Computed values

Calculations on the (110) CdBiS2Cl surface (C2/m, #12) (d_slab = 11.3 Å) with r²SCAN yield an IP of 6.3 eV.
With BLYP, we obtain for the neutral Ti_Ir defect in TiIrCuAl6 (P4mm, #99) (36-atom supercell, elemental reference states) (remark: doubtful: it includes the strain energy of another functional's geometry) a ΔE_f of 3.2 eV.
With r2SCAN+SOC, we obtain for the (110) HfZrAg surface (P4/mmm, #123) (d_slab = 6.8 Å) a density of electronic states g(E) within roughly 0.2 eV on either side of the Fermi level of 1.392 states/eV per atom.
With r²SCAN, we obtain for Ca2NiSi3 (P-62m) a unit cell dimension a of 10.40 angstrom, a unit-cell parameter c of 3.760 angstrom, a mass per unit volume of 3.152 g/cm3, a mean distance to the closest neighbouring atom of 2.587 angstrom and an average distance d_avg from Ca to the 9 nearest atoms of 3.184 angstrom.
With HISS, we obtain for the Ag_Pt defect (13-fold site) in Pt2PdGe (Fmmm, #69) (site fraction 1/16) a density of electronic states g(E) within roughly 0.4 eV on either side of the Fermi level of 0.196 states/eV per atom.
Calculations on the (100) Mg2CdZn2Se5 surface (I-4m2, #119) (d_slab = 4.1 Å) with HISS yield a theoretical smallest valence-to-conduction band gap at the same k-point of 3.573 eV.
Calculations on the (100) TaVGe surface (P4/nmm, #129) (d_slab = 7.1 Å) with r²SCAN yield an electron work function of 4.3 eV.
Calculations on the (100) CoNiInSb surface (P21, #4) (d_slab = 14.6 Å) with r2SCAN-L yield a density of electronic states g(E) within roughly 0.2 eV on either side of the Fermi level of 0.671 states/eV per atom.